Formula & Space group & Case & Functional & Result \\
\hline
TaRh5 & #65 & - & PET-OMat-S (machine-learned potential) & GH 126.7 GPa; isotropic Young's modulus in the Voigt–Reuss–Hill (VRH) scheme 323.6 GPa; VRH Poisson's ratio 0.277; vL (polycrystal) 5.578 km/s; transverse sound velocity vt of the polycrystalline aggregate 3.099 km/s; elastic Debye temperature θD 420.6 K \\
Zr6CrAs2 & #189 & - & SevenNet-0 (machine-learned potential) & wavenumber of the lowest-lying optical phonon at the Brillouin zone centre (negative if imaginary) 85.11 1/cm \\
Sr3Cu2Zn2As4 & #164 & - & HSEsol & theoretical Eg 0.46 eV \\
MoNi4 & I4/m & +0.75% uniaxial strain along [110] & r²SCAN & DOS near EF (about ±0.2 eV) 0.972 states/eV per atom; E_strain 0.366 meV per atom; applied uniaxial stress (σ > 0 for tension) 1.600 GPa \\
Co5Al & #123 & - & MS-B86bl & DOS near EF (about ±0.2 eV) 0.697 states/eV per atom; spin polarization near the Fermi level -48.51 %; maximum site-projected spin moment 1.860 μ_B \\
SnGe8C & #160 & - & r²SCAN & ΔEf 0.33 eV per atom \\
Co6PdPt3Ni4 & #1 & - & EAM (force field) & GH 56.96 GPa; isotropic Young's modulus in the Voigt–Reuss–Hill (VRH) scheme 155.7 GPa; VRH Poisson's ratio 0.367; vL (polycrystal) 4.619 km/s; transverse sound velocity vt of the polycrystalline aggregate 2.117 km/s; elastic Debye temperature θD 310.7 K \\
SbN9 & R-3 & at 0.5 GPa & rev-vdW-DF2 & atomic volume 13.9 Å^3/atom \\
LuCuO2 & #166 & - & rVV10 & theoretical minimum direct energy gap 2.748 eV \\
Mn3FeGe2F12 & #5 & - & PBEsol & atomic volume 13.7 Å^3/atom \\
Sc2PtCu2 & I4/mmm & - & PET-MAD-S 1.6 (machine-learned potential) & atomic volume 16.0 Å^3/atom \\
Ba4Zn3Al & #25 & - & PET-OMAD-S (machine-learned potential) & atomic volume 34.0 Å^3/atom \\